harmonic transition-state theory on rev-vdW-DF2 gives *BH₂F → *BH₂ + *F over Rh(111) (remark: this method missed its lab check on barriers; the path may rise further; only an estimate, as no saddle converged) a log10 kf(200 °C) in s⁻¹ of 12.2, a log10 kf(300 °C) in s⁻¹ of 12.2, a log10 kf(400 °C) in s⁻¹ of 12.2, a log10 of the reverse rate constant in s⁻¹ at 300 °C, per site at unit coverages of 8.6 and a log₁₀ of the surface reaction probability per collision from the gas phase at 300 °C of -0.8. harmonic transition-state theory on RPBE//rev-vdW-DF2 predicts that CH₂NH₂* dissociation to CH₂* + NH₂* on RuAl(100)-Al (remark: a stray imaginary mode, so a lower structure may lie near) has a log10 kf(200 °C) in s⁻¹ of 2.7, a log10 kf(300 °C) in s⁻¹ of 5.0, a log10 kf(400 °C) in s⁻¹ of 6.6 and a log10 of the reverse rate constant in s⁻¹ at 300 °C, per site at unit coverages of 2.2.